First-principles data

HgZnSe<sub>2</sub> (space group P1), point defect V<sub>Se</sub><sup>0</sup> (site 3 of 4), periodic cell with 32 atoms
functional: HSE06
computed largest gap near E<sub>F</sub>: 1.693 eV
computed E<sub>LUMO</sub> − E<sub>HOMO</sub>: 1.693 eV

Sc2InN3 (space group P4/mmm)
functional: DD-r2SCANH
computed largest gap near E<sub>F</sub>: 1.360 eV
computed E<sub>LUMO</sub> − E<sub>HOMO</sub>: 1.360 eV